DFT results

Crystal	Space group	System	Method	Remark	Result
triclinic TaV₂O₆	No. 1	-	r2SCAN+U	-	density 6.12 g/cm³; energy above competing phases 87 meV/atom
triclinic KZrF₅	No. 2	-	PBE0, of the electrons alone, at long wavelengths	-	birefringence 0.016; refractive index 1.496
orthorhombic BaLaCuTe₃	No. 62	-	HSE	-	least vertical distance from the electrons' band to the next, near its edge, in HSE06, up to 5 eV 0.37 eV; greater of the two carriers' density-of-states masses in HSE06 0.669 mₑ
GdCuO3	R-3c	-	r2SCAN+U	-	volume 11 Å³/atom
Er3Al5O12	Ia-3d	-	r2SCANh	without LO-TO splitting	top optical phonon 890 cm-1
orthorhombic Mg₂ZnS₃	No. 36	temperature: 300	r²SCAN	-	lattice thermal conductivity along c at 300 K by the Boltzmann equation in r2SCAN 15.87 W/(m K)
Ga-jadeite (NaGaSi₂O₆)	-	-	r²SCAN	-	computed band gap 5.3 eV
cubic Nb₃Mo	No. 225	-	GGA-PBEsol	-	phonon-limited resistivity at 300 K along the best direction 9.59 μΩ cm; ratio of the highest to the lowest resistivity by direction 1.00; phonon-limited resistivity at 77 K by Ziman's formula 1.33 μΩ cm; rise of the phonon-limited resistivity with temperature at 300 K 0.368 % per K; Drude lifetime of the electrons at 300 K 6.7 fs; plasma energy in PBEsol 8.75 eV
monoclinic CaSn(AsO₄)₂	No. 12	-	r²SCAN	-	net moment 0.0 μB/atom
tetragonal Hf₂MoPd	No. 123	-	r2SCAN, intrinsic part, bands filled at 300 K	-	spin Hall conductivity in r2SCAN with the spin along its own flow 68 ħ/e S/cm; spin Hall conductivity in r2SCAN 35 ħ/e S/cm
monoclinic Cu₃PSe₂S₂	No. 5	temperature: 300	HSE	-	lattice thermal conductivity in its best direction at 300 K by the Boltzmann equation in HSE06 2.59 W/(m K); mean lattice thermal conductivity with one isotope of each element at 300 K by the Boltzmann equation in HSE06 2.25 W/(m K); share of the heat-carrying phonons' scattering that is by four-phonon collisions at 300 K by the Boltzmann equation in HSE06 13.0 %; free path beyond which half of the heat is carried at 300 K by the Boltzmann equation in HSE06 61.0 nm; lattice thermal conductivity along a at 300 K by the Boltzmann equation in HSE06 2.59 W/(m K); lattice thermal conductivity along b at 300 K by the Boltzmann equation in HSE06 1.91 W/(m K)
orthorhombic Li₂PtO₂	No. 71	-	strained cells' stresses (r2SCAN+rVV10)	-	longitudinal modulus, as AMSET was given it 171 GPa